According to N12, AlInN2 (P-4m2) (remark: doubtful) has an average ε∞ of 6.099 and a long-wavelength refractive index n∞ averaged over polarisation directions of 2.470.
At the GGA-PBEsol level, rhombohedral Al3Ga3InP7 (No. 160) (remark: doubtful) shows an average ε∞ of 9.705, a directionally averaged lattice thermal conductivity κL at 300 K of 27.46 W/(m·K), a phonon thermal conductivity κph in the plane normal to c at 300 K of 33.47 W/(m·K), a c-axis lattice thermal conductivity at 300 K of 15.45 W/(m·K), a mean κ_lat of the monoisotopic crystal at T = 300 K of 28.05 W/(m·K) and a long-wavelength refractive index n∞ averaged over polarisation directions of 3.115.
At the r2SCAN+D3(BJ) level, tetragonal VAuBeO4 (No. 82) (cell parameters taken from BeAgVO4) (remark: doubtful) shows an average ε∞ of 5.400 and a long-wavelength refractive index n∞ averaged over polarisation directions of 2.324.
At the GGA-PBEsol level, tetragonal TiCu4Te4 (No. 121) (+1.5% axial strain along [110] at fixed cross-section) (remark: doubtful) shows an average ε∞ of 13.53 and a long-wavelength refractive index n∞ averaged over polarisation directions of 3.679.
According to BLYP, tetragonal CaAgCsTe2 (No. 119) has an average ε∞ of 5.431, a long-wavelength refractive index n∞ averaged over polarisation directions of 2.331 and a ne − no of -0.161.
According to GGA-PBEsol, orthorhombic Sb2SiO5 (No. 36) has an average ε∞ of 4.834 and a long-wavelength refractive index n∞ averaged over polarisation directions of 2.199.
At the GGA-PBEsol level, PbCd3S4 (I-42m) shows an average ε∞ of 6.492 and a long-wavelength refractive index n∞ averaged over polarisation directions of 2.548.
According to GGA-PBEsol, orthorhombic Zn4SnTe5 (No. 44) (remark: doubtful) has an average ε∞ of 10.69 and a long-wavelength refractive index n∞ averaged over polarisation directions of 3.270.
According to r²SCAN, AlAsO4 (I41/amd) has an average ε∞ of 3.472, a long-wavelength refractive index n∞ averaged over polarisation directions of 1.863 and a ne − no of 0.171. In experiments on AlAsO4 (trigonal, P3121), the refractive index is 1.596 (at 589.6 nm).
At the GGA-PBEsol level, orthorhombic CdHgMgS3 (No. 44) (cell parameters taken from MgHgZnS3) (remark: doubtful) shows an average ε∞ of 6.338 and a long-wavelength refractive index n∞ averaged over polarisation directions of 2.518.
According to GGA-PBEsol, tetragonal ordered Cs0.5Rb1.5PdH4 (No. 81) has an average ε∞ of 2.952, a long-wavelength refractive index n∞ averaged over polarisation directions of 1.718 and a ne − no of 0.026.
At the HLE16 level, monoclinic TaScSrBaO6 (No. 8) shows an average ε∞ of 4.514 and a long-wavelength refractive index n∞ averaged over polarisation directions of 2.125.
According to r²SCAN, CsAuC2 (P42/mmc) has an average ε∞ of 3.634, a long-wavelength refractive index n∞ averaged over polarisation directions of 1.906 and a ne − no of -0.391.
According to GGA-PBEsol, rhombohedral RbIF6 (No. 148) has an average ε∞ of 2.351, a long-wavelength refractive index n∞ averaged over polarisation directions of 1.533, a ne − no of 0.027 and a minimum optical phonon frequency ω_min at the Γ point (imaginary modes negative) of 27.22 cm⁻¹.
According to SOGGA, orthorhombic ordered AgGe0.5Si0.5S2 (No. 42) (remark: doubtful) has an average ε∞ of 8.480 and a long-wavelength refractive index n∞ averaged over polarisation directions of 2.912.
At the N12 level, BeZn3S4 (P-43m) (-0.8% uniaxial strain along [001]) shows an average ε∞ of 5.340, a long-wavelength refractive index n∞ averaged over polarisation directions of 2.311 and a ne − no of -0.008.
At the GGA-PBEsol level, rhombohedral BeRb2Cs2AsP (No. 160) (+2.25% equibiaxial strain in (0001)) (remark: doubtful) shows an average ε∞ of 4.918 and a long-wavelength refractive index n∞ averaged over polarisation directions of 2.218.
According to GGA-PBEsol, Cd2Mg5O7 (R3m) (remark: doubtful) has an average ε∞ of 3.913 and a long-wavelength refractive index n∞ averaged over polarisation directions of 1.978.
According to GGA-PBEsol, hexagonal ScCsTe2 (No. 194) (remark: doubtful) has an average ε∞ of 8.537, a directionally averaged lattice thermal conductivity κL at 300 K of 1.915 W/(m·K), a phonon thermal conductivity κph in the plane normal to c at 300 K of 2.076 W/(m·K), a c-axis lattice thermal conductivity at 300 K of 1.591 W/(m·K), a mean κ_lat of the monoisotopic crystal at T = 300 K of 1.925 W/(m·K) and a long-wavelength refractive index n∞ averaged over polarisation directions of 2.922.
At the LDA level, tetragonal ordered SrHf0.5Zr0.5O3 (No. 87) shows an average ε∞ of 4.565, a long-wavelength refractive index n∞ averaged over polarisation directions of 2.137 and a ne − no of 0.032.
At the r2SCAN+D3(BJ)-ATM level, La2SeO5 (Aem2) (at 4 GPa) shows an average ε∞ of 3.855 and a long-wavelength refractive index n∞ averaged over polarisation directions of 1.964.
At the GGA-PBEsol level, Li2GeF6 (P-31m) (on the lattice of Li2SnF6) shows an average ε∞ of 2.156, a long-wavelength refractive index n∞ averaged over polarisation directions of 1.468 and a ne − no of 0.009.
At the GGA-PBEsol level, orthorhombic Sn3Zn2MgO6 (No. 42) shows an average ε∞ of 4.968 and a long-wavelength refractive index n∞ averaged over polarisation directions of 2.229.
At the r2SCAN+D4 level, Cu2AlGaSe2Te2 (C2) (remark: doubtful) shows an average ε∞ of 9.153 and a long-wavelength refractive index n∞ averaged over polarisation directions of 3.025.
According to r2SCAN+D3(BJ), hexagonal CsBrF2 (No. 194) has an average ε∞ of 2.150, a long-wavelength refractive index n∞ averaged over polarisation directions of 1.466 and a ne − no of 0.179.
At the GGA-PBEsol level, trigonal SnLiRbCl6 (No. 149) (at p = 4 GPa) shows an average ε∞ of 3.146, a long-wavelength refractive index n∞ averaged over polarisation directions of 1.774 and a ne − no of -0.061.
According to GGA-PBEsol, tetragonal Bi2Se3 (No. 114) (remark: doubtful) has an average ε∞ of 17.49 and a long-wavelength refractive index n∞ averaged over polarisation directions of 4.182. In experiments on Bi2Se3 (R-3m), the electronic permittivity is 29 (in the basal plane, 298 K, free-carrier (Drude) part separated, infrared reflectance oscillator fit).
At the GGA-PBEsol level, K2ZnSiTe4 (I-42m) (remark: doubtful) shows an average ε∞ of 7.578 and a long-wavelength refractive index n∞ averaged over polarisation directions of 2.753.
According to GGA-PBEsol, Rb2ZnSnTe4 (I-42m) (remark: doubtful) has an average ε∞ of 8.126 and a long-wavelength refractive index n∞ averaged over polarisation directions of 2.850.
At the r2SCAN+D4 level, Cd2InPN4 (Pmn21) (remark: doubtful) shows an average ε∞ of 6.031 and a long-wavelength refractive index n∞ averaged over polarisation directions of 2.456.
According to r²SCAN, monoclinic PbNa2GeTe3Se (No. 8) (remark: doubtful) has an average ε∞ of 9.162 and a long-wavelength refractive index n∞ averaged over polarisation directions of 3.027.
According to EV93, orthorhombic Mg3PbSeTe3 (No. 25) has an average ε∞ of 5.665 and a long-wavelength refractive index n∞ averaged over polarisation directions of 2.380.